Computed values

r2SCAN meta-GGA predicts that AgAl3 (Cmcm) has an electronic DOS in a window of about ±0.2 eV centered on the Fermi energy of 0.351 states/eV per atom.

GGA-PBEsol predicts that Sr2Cu2Zn (Immm) has a ΔH_f of -0.08 eV/atom.

GGA-PBEsol gives BaGeAs2O8 (C2/m) (+0.5% biaxial strain in the (001) plane) (remark: without LO-TO splitting) a highest-frequency Γ mode without LO–TO splitting of 894 1/cm.

AM05 predicts that LaPd4In2 (I4/mmm) has an electronic DOS in a window of about ±0.2 eV centered on the Fermi energy of 0.465 states/eV per atom.